crystal, system, functional, remark, migration energy of the substitutional aluminum–rhodium vacancy complex along [-101] [eV], migration energy of the substitutional aluminum–rhodium vacancy complex along [1-21] [eV], barrier to aluminum migration by an interstitial or interstitialcy mechanism along [-101] [eV], barrier to aluminum migration by an interstitial or interstitialcy mechanism along [1-21] [eV]
aluminum diffusion along the CSL heterointerface of Rh(111) and β-phase Si3N4(0001), "surface cell ratio 25:3, misorientation 30°, ε1 = 2% and ε2 = 2% in Si3N4", r2SCAN, this method missed its lab check; an idealized interface, 1.89, 1.89, 2.17, 2.17